- CH3CHOH adsorbed on Ir(111) precovered with 1.9 (Cp) per nm², 1.61 nm² cell: rev-vdW-DF2 (remark: the layer has a lower arrangement that the search missed) shortest C-Ir distance (adsorbate C, surface Ir) 2.10 Å, d_C–H of the adsorbed species 1.10 Å, d(C–C) in the adsorbate 1.51 Å, d_C–O of the adsorbed species 1.49 Å, d_O–H of the adsorbed species 0.99 Å
- monoclinic HfO2 (space group P21/c), C on O's site next to Ca on Hf's site, charge -1, spin 1/2, on the O site with 3 Hf at a mean 2.08 Å, about C1 symmetry, nucleus: O with 1 C at 1.47 Å and 3 Hf at 2.19 to 2.23 Å, 1.47 Å from the atom with the most spin: PBEsol on HSE06 geometries isotropic part of the ¹⁷O hyperfine tensor -5.03 MHz, ¹⁷O anisotropic HFCC A_aniso (A∥ = A_iso + 2A_aniso) -11.6 MHz, ¹⁷O nuclear quadrupole coupling e²Qq/h -6.64 MHz, Voronoi atomic spin population ρ 0.073 electrons
- N2H4* → 2 NH2* on C2H5-precovered Ru(10-15) (5.9 C2H5/nm²), slab cell with a surface area of 1.35 nm²: harmonic transition-state theory on rev-vdW-DF2 (remark: this method missed its lab check on clean surfaces' barriers; the layer has a lower arrangement that the search missed; the layer rearranges into a higher form than its reference, and a lower one may exist; the search may have missed a lower arrangement of the layer; any barrier to entering the layer is left out) log10 γ (reaction probability per gas-phase collision with the surface, no blocking by the layer, 300 °C) -1.4
- gaseous Cr(C6H6)⁻, sextet, in loosely held pieces, anion of: (benzene)chromium: B2GP-PLYP-D3(BJ)//ωB97X-D3(BJ) electronic energy of the octet relative to the sextet 0.88 eV
- α-cristobalite SiO2(101) with 4.9 Q³ silanols/nm², C atom (in C7H9Mn; bonded to 3 H and C) of the adsorbed product of the step O-H* + Mn(EtCp)2 → O-Mn(EtCp)* + EtCpH, adsorbed at a surface density of 0.61 × 10¹⁴ per cm²: r²SCAN+rVV10 (remark: the product may have lower forms) internuclear distance of the carbon-hydrogen bond 1.09 Å, C–C bond length 1.53 Å, z coordinate relative to the highest non-hydrogen atom of the slab without adsorbate 1.4 Å
- Zr4Al3 (space group P6/mmm), C at a vacancy of Al near Al on Zr's site, replacing one 2d Zr atom: r2SCAN (remark: another form may be the real one) C offset from the closest perfect-lattice Al site 0.91 Å
- 4H-SiC (space group P63mc, hexagonal), complex formed by a vanadium atom occupying a Si lattice site and a H interstitial defect, k configuration on the Si sublattice, M(q = -1) = 1 μ_B, M(q = -2) = 2 μ_B: r2SCAN (remark: such energies were too low in their lab check) Franck-Condon photoionization energy for electron release from charge -2 0.67 eV, E_em for hole capture at q = -2 (vertical, if radiative) 1.94 eV, E_opt (vertical), hole photoionization to the valence band from charge -1 2.56 eV
- bare Al(111) surface, F atom (bonded to Al of the surface; one of 2 alike) of reacted F2 (split into 2 × F (on Al)), adsorbed at a surface density of 0.91 × 10¹⁴ per cm²: r²SCAN ΔSCF on r²SCAN+rVV10 geometries (remark: not checked against measurements; other products may be lower) F 1s XPS BE shift (ref. F bonded to F in F2 gas, adsorbate-free surface WF added) -8.89 eV, F 1s core-level shift in the initial-state approximation (referenced to F bonded to F in gas-phase F2, with the pre-adsorption work function added) -5.08 eV, screening contribution to the F 1s binding energy shift vs. F bonded to F in gaseous F2 (adsorbate-free surface work function added) -3.81 eV
- Rh(C2H4)2(acetylacetonato) complex on Rh(211) pre-dosed with 11.2 H per nm², 1.78 nm² cell, acac: acetylacetonate: optB88-vdW//rev-vdW-DF2 (remark: the same calculation in rev-vdW-DF2 missed its lab check on clean surfaces) chemisorption or physisorption energy (negative if bound) -1.97 eV, adsorption energy penalty vs. the clean surface (positive = weaker binding) 0.79 eV
- zinc-blende AlAs (space group F-43m), interstitial P, in the growth that favours it most, with chemical potentials relative to the elements of -0.24 eV for P: r²SCAN with HSE06 band edges (remark: a lower state may be missing; not checked against measurements) ΔE_f(q = +2) with the Fermi energy at the VBM 2.59 eV
- hafnium silicide HfSi2 (space group Cmcm, orthorhombic), off-center substitutional N at the Si site, Si site, Wyckoff 4c, nearest neighbor Si, d_NN = 2.58 Å: r2SCAN (remark: not checked against measurements; only metastable, as the same atoms are lower as a pair) formation energy above that of the most favorable N site, at the Hf-rich extreme where the formation energy of a native defect falls to zero 1.29 eV, formation energy above that of the most favorable N site, at the Si-rich extreme where the formation energy of a native defect falls to zero 2.71 eV, formation energy relative to the most stable N site, at the midpoint of the chemical potential range 1.33 eV
- β-Si3N4(0001) surface with 6.0 NH2 and 6.0 NH groups per nm², C atom (in a molecule with no bond to the surface; bonded to 3 H and C; one of 3 alike) of intact adsorbed (3-aminopropyl)triethoxysilane, adsorbed at a surface density of 0.67 × 10¹⁴ per cm²: r²SCAN ΔSCF on r²SCAN+rVV10 geometries (remark: not checked against measurements) core-level C 1s binding-energy shift (relative to C bonded to 3 H and C in gaseous APTES) -0.83 eV, initial-state part of the C 1s shift (relative to C bonded to 3 H and C in gaseous APTES) 0.05 eV, final-state (screening) part of the C 1s shift (relative to C bonded to 3 H and C in gaseous APTES) -0.88 eV
- the reaction Cu(hfac)(cod)* → Cu(CF3C(O)CC(CF3)O)(cod)* + H* on Al/Cu-terminated η2-CuAl(001) (axes b < c < a), cod: 1,5-cyclooctadiene, hfac: hexafluoroacetylacetonate: RPBE//rev-vdW-DF2 (remark: an adsorbed state has a lower form, perhaps behind a barrier; it probably has a faster way to split) activation barrier relative to the adsorbed reactant 2.79 eV
- zircon-type ZrSiO4, Pd_i center: DD-RSH-CAM (remark: a lower state may be missing; this method missed its lab check on levels) luminescence band width at 300 K for capture of an electron by the defect with charge +2 0.80 eV
- protolytic elimination of CH4 from W(CH3)5Cl + HCl to form W(CH3)4Cl2 in the gas phase: ωB97M-V//ωB97X-D3(BJ) (remark: this method missed its lab check on transition metals' reaction enthalpies) molar reaction enthalpy Δ_rH at T = 298 K -131.8 kJ/mol, reaction Gibbs free energy (T = 100 °C, p = 1 bar) -128.9 kJ/mol, reaction Gibbs free energy (T = 200 °C, p = 1 bar) -127.8 kJ/mol, reaction Gibbs free energy (T = 300 °C, p = 1 bar) -126.5 kJ/mol, reaction Gibbs free energy (T = 400 °C, p = 1 bar) -125.0 kJ/mol
- gallium nitride GaN (space group P63mc, hexagonal), gallium recoil atom, wurtzite, PKA bonded to 4 N, 192-atom supercell at 0 K, recoil along [-0.52 1 -0.48 0.13], 41° from the nearest bond direction, impact parameter 0.5 Å to the Ga atom 3.2 Å ahead, single trajectory at 46.9 eV recoil energy: RPBE on r²SCAN geometries (remark: not checked against measurements) max. PE over trajectory frames (perfect lattice taken as zero) 35.09 eV
- amorphous In-Ga-O with In:Ga = 1:2, O atom (bonded to 3 Ga; 2.85 Å from the defect) at an O vacancy holding one H (charge -1; as H on metal; the missing O was bonded to 2 In and 1 Ga; nearest metals In at 1.9 Å, In at 1.9 Å, Ga at 1.9 Å, In at 3.3 Å and Ga at 3.5 Å): HSE06 on r²SCAN geometries (remark: such values missed their lab check; a learned potential made the glass; metals trap two of the electrons, and in HSE06 such forms are almost never as stable as charge +1) electric quadrupole coupling constant C_Q of the O-17 nucleus 4.86 MHz
- interstitially dissolved C at the Σ5 (210)[001] symmetric tilt GB of fcc Cu, C boundary coverage Γ = 1/(0.14 nm²), extension normal to the boundary at 0 K with the in-plane lattice clamped, bicrystal with 30 sites, least width 3.6 Å and 12 Å between adjacent boundaries: r2SCAN average transverse stress at the stress maximum along the load axis, positive in tension 14.6 GPa, τ on the boundary plane at the highest normal stress 0.0 GPa
- hafnium zirconium oxide HfZrO4 (space group Pc, monoclinic), Y_Zr center, polar orthorhombic phase, Hf and Zr in alternate (001) planes, charge 0, spin 1/2, about C1 symmetry, nucleus: Zr with 7 O at 1.98 to 2.27 Å, 3.12 Å from the atom with the most spin: PBEsol on HSE06 geometries (remark: a lower, rearranged state exists) C_Q(⁹¹Zr) 26.4 MHz, Voronoi atomic spin population ρ -0.005 electrons
- surface obtained by adding 10.6 H atoms per nm² to bare W(110), recoil ejection of W from the surface, W kicked along the outward surface normal with 11.64 eV, bonded by 10 W-W and 3 W-H bonds, 1.06 Å beneath the topmost atom, 0.85 nm² supercell, T = 0 K, single trajectory: r²SCAN molecular dynamics PE gain (t = 161.51 fs) 9.82 eV, PE gain (t = 208.18 fs) 10.08 eV, PE gain (t = 261.05 fs) 10.01 eV
- amorphous Ta2O5 with 4.7 OH per nm², etch step *Ta + *OH + HF(g) + NH3(g) → *Ta-F + H2O(g) + NH3(g) (HF turning OH into H2O, with NH3 as the proton's relay), at a site with one Ta that starts bonded to O at 1.88, O at 1.89, O at 1.90, O at 1.91 and O at 2.05 Å, 1.27 nm² cell: r²SCAN+rVV10 (remark: not checked against measurements; a better way to the gas may need less; one patch of a glass that a learned potential made; the surface is metastable, as it has a lower form) desorption energy E_des of both gas-phase products 1.64 eV
- interstitial O near the a-Al2O3/a-InGa3Zn2O8 interface, interface 1, 5.8 Å deep in a-InGa3Zn2O8, charge +2 bonded to 1 O, charge -2 bonded to 1 Ga + 2 In + 1 Zn: HISS (remark: one site in one model; a metastable level in HSE06; the glass itself may hold the carrier; the defect moves or rebonds away from this site; its depth differs with its charge; the same calculation in HSE06 missed its lab check) (0/-1) charge transition level above the VBM of amorphous InGa3Zn2O8 2.84 eV
- oxygen vacancy near the a-HfO2/a-Al2O3 interface, site with 1 Al and 2 Hf neighbors in amorphous HfO2, 0.9 Å away from interface 1: HSE06 (remark: one site in one model) total spin moment in charge state +1 1 Bohr magnetons, minimum Al-Hf distance across the vacancy (q = +1) 3.45 Å, largest atomic Hirshfeld spin population, on Al, charge state +1 0.29 Bohr magnetons
- Ruddlesden-Popper phase Ca5Sn4O13, no external stress: r²SCAN+rVV10 (remark: not checked against measurements) energy relative to 4 perovskite CaSnO3 + 1 rock-salt CaO 169.1 meV per formula unit